Computed values

Calculations on Ag2ClI (I-42d, no. 122) with optPBE-vdW yield a hole eff. mass (directional harmonic avg.) of 0.620 m_e.
With HISS, we obtain for Zn4Hg4TeSSe6 (Pm) a hole eff. mass (directional harmonic avg.) of 0.246 m_e and an enthalpy of mixing ΔH_mix from the R3m end members Zn2Hg2SSe3 and Zn2Hg2TeSe3 of 1.149 meV per atom.
With DFT (r2SCAN), we obtain for a freestanding sheet of tin selenide (SnSe) (P2_1/m, no. 11) (1L) (remark: doubtful: the cells may differ in a second way, such as a distortion that only some of them made, so their differences needn't come from the stated change) a hole eff. mass (directional harmonic avg.) of 0.108 m_e.
Calculations on Ag2CuVTe4 (P-42m, no. 111) with DFT-PBEsol yield a hole eff. mass (directional harmonic avg.) of 0.492 m_e and a median of the optical transition energies of 2.630 eV.
Calculations on zirconium tungstate (ZrW2O8) (P-3m1, no. 164) with mBEEF (remark: doubtful) yield a hole eff. mass (directional harmonic avg.) of 3.145 m_e.
Calculations on GaB3N4 (P-43m) with DFT (r2SCAN) yield a hole eff. mass (directional harmonic avg.) of 0.641 m_e and an enthalpy of mixing ΔH_mix from the F-43m end members GaN and BN of 347.3 meV per atom.
With HISS, we obtain for CsRbK2Pt2Te4 (C2, no. 5) a hole eff. mass (directional harmonic avg.) of 0.581 m_e, a G_Hill of 9.43 GPa, a VRH Young's modulus of 25.10 GPa, a highest Γ-point phonon frequency of the simulation cell of 187.7 cm⁻¹, an enthalpy of mixing ΔH_mix from the Imm2 end members RbKPtTe2 and CsKPtTe2 of 0.834 meV per atom and a Poisson's ratio from the Hill-averaged bulk and shear moduli of 0.330.
With SCAN, we obtain for MgAg2SiTe4 (I-42m, no. 121) a hole eff. mass (directional harmonic avg.) of 0.262 m_e.
With r²SCAN+D3(BJ)-ATM, we obtain for AlAsS4 (I-4) (remark: doubtful) a hole eff. mass (directional harmonic avg.) of 1.252 m_e.
Calculations on Cs2BaSn2S4 (C2/m, no. 12) with r²SCAN+SOC yield a hole eff. mass (directional harmonic avg.) of 0.639 m_e.
Calculations on Sr2AuN (R-3m, no. 166) with DFT (r2SCAN) (remark: doubtful) yield a hole eff. mass (directional harmonic avg.) of 1.663 m_e.
Calculations on CdZn2Te3 (Imm2, no. 44) with DFT (LDA) yield a hole eff. mass (directional harmonic avg.) of 0.149 m_e.